DFT results

LDA gives TiMnTe4 (space group P-3m1, No. 164) (pressure: 1 GPa) a near-Fermi-level density of states (DOS, window half-width ≈ 0.2 eV) of 0.654 states/eV per atom, a spin polarisation in the vicinity of the Fermi level of -27.58 % and a maximum atom-resolved spin moment of 2.791 μ_B.

LAK predicts that ordered Ga1.5Al0.5AsBi (space group Cmm2, No. 35) has a near-Fermi-level density of states (DOS, window half-width ≈ 0.2 eV) of 0.011 states/eV per atom.

OFR2 predicts that CSi4 (space group C2/m, No. 12) has a near-Fermi-level density of states (DOS, window half-width ≈ 0.2 eV) of 0.067 states/eV per atom.

PBEsol gives Hf2VTiN4 (space group Pmm2, No. 25) (same cell size and shape as Hf2ZrTiN4) a near-Fermi-level density of states (DOS, window half-width ≈ 0.2 eV) of 0.485 states/eV per atom, a spin polarisation in the vicinity of the Fermi level of 17.96 % and a maximum atom-resolved spin moment of 0.899 μ_B.